Calculated properties

crystal & space group & system & theory & remark & defect formation energy [eV] \\
\hline
V13Ni3 & P4/mmm & neutral Ni vacancy (site 1 of 3), 32-atom cell, Ni-rich & PET-OMat-S (machine-learned potential) & - & 2.59 \\
willemite-II Si3N4 & I-43d & neutral N interstitial, 28-atom cell, N-rich & LDA & doubtful: it includes the strain energy of another functional's geometry & 3.90 \\
ZrSi2 & Cmcm & neutral Zr vacancy, 30-atom cell, Si-rich & GGA-PBE & doubtful: it includes the strain energy of another functional's geometry & 1.71 \\
SnSi$_3$O$_8$ & C2, no. 5 & neutral missing silicon atom (site 2 of 2), relative to the pure elements, supercell of 24 atoms & PBE+D3 & doubtful: it includes the strain energy of another functional's geometry & 14.91 \\
C15 HfFe$_2$ & - & neutral oxygen interstitial, 24-atom supercell, Hf-rich conditions & GGA-PBE & doubtful & -1.31 \\
In$_2$GaN$_3$ & P3m1, no. 156 & neutral missing nitrogen atom (site 3 of 6), relative to the pure elements, supercell of 36 atoms & rSCAN & doubtful: it includes the strain energy of another functional's geometry & 2.65 \\
Mg3CdF8 & P2/m & neutral F vacancy (site 3 of 4), 24-atom cell, from the pure elements & PBE+D3(BJ) & doubtful & 5.02 \\
SnWO4 & I41md & neutral W vacancy, 24-atom cell, from the pure elements & GGA-PBEsol & - & 1.83 \\
K$_2$As$_2$SnS$_6$ & P$\bar{3}$, no. 147 & neutral missing potassium atom, relative to the pure elements, supercell of 33 atoms & TPSS & doubtful: it includes the strain energy of another functional's geometry & 3.29 \\
zinc-blende SiGe & F-43m & neutral H interstitial, 32-atom cell, Si-rich & MACE-MPA-0 (machine-learned potential) & - & 0.91 \\
Hf3TiS4Se4 & P3m1 & neutral Se vacancy (site 1 of 4), 48-atom cell, from the pure elements & r²SCAN & doubtful: it includes the strain energy of another functional's geometry & 3.63 \\
Al$_2$PAs & P$\bar{4}$m2, no. 115 & neutral arsenic-on-aluminum antisite defect, relative to the pure elements, supercell of 32 atoms & r²SCAN & doubtful: it includes the strain energy of another functional's geometry & 2.83 \\
WMoS$_4$ & R3m, no. 160 & neutral sulfur-on-tungsten antisite defect, relative to the pure elements, supercell of 24 atoms & GGA-PBE & doubtful: it includes the strain energy of another functional's geometry & 6.81 \\
Mg$_2$SnGeO$_6$ & R3, no. 146 & neutral tin-on-germanium antisite defect, relative to the pure elements, supercell of 40 atoms & PBE+D3 & doubtful: it includes the strain energy of another functional's geometry & 0.46 \\
Pb$_3$Si$_2$C & I$\bar{4}$m2, no. 119 & neutral missing lead atom (next to 4 Si), relative to the pure elements, supercell of 30 atoms & MACE-MPA-0 (machine-learned potential) & - & 0.48 \\
Ge3N4 & P31c & neutral H interstitial, 28-atom cell, N-rich & GGA-PBEsol & - & 1.39 \\
MoNiSi & F-43m & neutral Ni vacancy, 24-atom cell, from the pure elements & LDA & doubtful: it includes the strain energy of another functional's geometry & -1.31 \\
ZrSeTe & P3m1, no. 156 & neutral selenium-on-zirconium antisite defect, relative to the pure elements, supercell of 27 atoms & optB88-vdW & doubtful: it includes the strain energy of another functional's geometry & 3.97 \\
rock-salt ZnO & Fm-3m & neutral H interstitial, 32-atom cell, Zn-rich & PBE+D4 & doubtful: it includes the strain energy of another functional's geometry & 1.96 \\
1T-titanium disulfide & P$\bar{3}$m1, no. 164 & neutral missing titanium atom, in-plane strain: +1.5% biaxial, plane: (0001), cell size: 27 atoms, μ_S at the S-rich limit & MACE-MPA-0 (machine-learned potential) & doubtful: it includes the strain energy of another functional's geometry & 2.77 \\
TiSi & Cmmm & neutral Ti-on-Si antisite, 32-atom cell, Si-rich & GGA-PBEsol & - & 1.79 \\
CaCu$_2$O$_3$ & Pmmn, no. 59 & neutral missing oxygen atom (4-fold site), relative to the pure elements, supercell of 24 atoms & SevenNet-l3i5 (machine-learned potential) & - & 2.60 \\
TiNb3Co8 & P-4m2 & neutral Nb vacancy (next to 12 Co and 4 Nb), 24-atom cell, from the pure elements & GGA-PBE & doubtful: it includes the strain energy of another functional's geometry & 2.21 \\
1T-TiTe2 & P-3m1 & neutral Te vacancy, 27-atom cell, Te-rich & rev-vdW-DF2 & - & 2.34 \\
LiAlCo4Se8 & F-43m & neutral Se vacancy (next to 1 Al and 3 Co), 28-atom cell, from the pure elements & GGA-PBEsol & - & 2.83 \\
Cr$_4$S$_3$Se$_3$ & R3, no. 146 & neutral missing chromium atom (site 3 of 4), relative to the pure elements, supercell of 30 atoms & r²SCAN & - & 4.21 \\
ScInAl2N4 & P2/m & neutral N vacancy (next to 3 Al, 2 In and 1 Sc), 32-atom cell, from the pure elements & GGA-PBEsol & - & 3.02 \\
lead metaantimonate (PbSb$_2$O$_6$) & P$\bar{3}$1m, no. 162 & neutral missing oxygen atom, relative to the pure elements, supercell of 27 atoms & GGA-PBE & - & 3.24 \\
TiSi$_2$C$_3$ & I$\bar{4}$m2, no. 119 & neutral missing titanium atom, relative to the pure elements, supercell of 54 atoms & r²SCAN & doubtful & 7.29 \\
InGa3O6 & Cm & neutral O vacancy (site 4 of 6), 30-atom cell, from the pure elements & GGA-PBEsol & - & 4.41 \\
CSi$_7$ & Amm2, no. 38 & neutral oxygen interstitial, 32-atom supercell, C-rich conditions & r²SCAN & - & -3.21 \\
CsKBrI & Pmm2, no. 25 & neutral missing bromine atom, +1% biaxial strain in the (100) plane of the ordered structure, 32-atom supercell, referenced to the pure elements & PET-OMat-S (machine-learned potential) & - & 3.37 \\